Computed values

## α-CsSnI3 in Pm-3m
r2SCAN meta-GGA results
density ρ: 4.316 g cm⁻³
mean nearest-neighbour distance: 3.380 Å
unit cell dimension a: 6.243 Å
mean bond length between the Cs site and its 12 nearest neighbours: 4.414 Å
lab value: a = 6.219 Å (α, cubic perovskite, high-temperature phase, stable above 426 K)

## cubic SrHfO3 in Pm-3m
GGA-PBE results
average volume per atom: 14.2 Å3/atom

## rhombohedral NaLiNb2O6 in No. 146, external pressure of 3 GPa
GGA-PBEsol results
frequency of the lowest Γ-point optical mode (negative values denote imaginary frequencies): 129.5 1/cm
mean electronic dielectric constant ε∞: 5.449
isotropically averaged refractive index n(λ → ∞): 2.334
optical birefringence (extraordinary minus ordinary): -0.044

## CuAl7 in C2/m, at 3 GPa
GGA-PBEsol results
longest center-to-vertex distance in the Cu coordination polyhedron: 2.779 Å
volumetric strain: -3.045 %

## defect chalcopyrite cadmium selenogallate, ε_biax = -3% in the (001) plane, all other strains zero
PET-OMat-S+D3(BJ) (machine-learned potential) results
strain energy per atom: 12.19 meV atom⁻¹
mean in-plane stress (negative in compression): -2.728 GPa

## trigonal CdGeNAs in No. 156
PBE0 results
calculated minimum direct band gap: 1.139 eV

## trigonal ordered MoS1.5Te0.5 in No. 156
GW (G0W0@LDA) results
calculated minimum direct band gap: 1.354 eV

## Si3C5 in P-43m
r2SCAN meta-GGA results
remark: without LO-TO splitting
top zone-centre optical mode: 916 1/cm